compound & symmetry & case & theory & remark & result \\
\hline
SiC & #216 & substitutional Be on the Si site at the C core of the Lomer edge dislocation, Burgers vector 1/2⟨110⟩, line along ⟨110⟩, glide plane (001), core structure: 5/7 ring, one defect per 12.3 Å of line & dielectric-dependent r²SCAN hybrid on r²SCAN geometries & the same calculation in r2SCAN missed its lab check in Si; the crystal between the cell's cores is strongly sheared & binding energy to the dislocation (positive = attractive) for a mid-gap Fermi level, charge state 0 at the core and -1 in the bulk 0.97 eV \\
GaAs & #216 & Mn_Ga substitutional defect in the Ga core of a pure-edge Lomer dislocation, Burgers vector 1/2⟨110⟩, line along ⟨110⟩, glide plane (001), core structure: 5/7 ring, one defect per 16.0 Å of line & dielectric-dependent r²SCAN hybrid on r²SCAN geometries & the same calculation in r2SCAN missed its lab check in Si; may be much too strong, as the cell's other dislocations add to the shear; includes the potential of a charged line, which depends on the cell; the crystal between the cell's cores is strongly sheared & dislocation binding energy of the defect with charge -1, positive if attractive 0.30 eV \\
Si & #227 & substitutional Ir on the Si site at a perfect screw dislocation, Burgers vector 1/2⟨110⟩, line along ⟨110⟩, core structure: glide set, reconstructed with a double period, one defect per 15.4 Å of line & HSE06 on r²SCAN geometries & the same calculation in r2SCAN missed its lab check & binding energy to the dislocation (positive = attractive) at a Fermi level 0.22 eV above the VBM 0.32 eV; binding energy to the dislocation (positive = attractive) at a Fermi level 0.95 eV above the VBM 1.36 eV \\